Computed values

Within r²SCAN, In2MnMo3C2 [P3m1, No. 156] is found to have a computed band-gap energy of 0.00 eV.

ZnAg2GeTe4 [I-4, No. 82] was studied in B3LYP, where its computed band-gap energy equals 1.09 eV.

Ni2Cu2Co [I4mm, No. 107] was studied in PBEsol, where its computed band-gap energy equals 0.00 eV.

1T-MnSe2 was studied in LDA, where its computed band-gap energy equals 0.00 eV.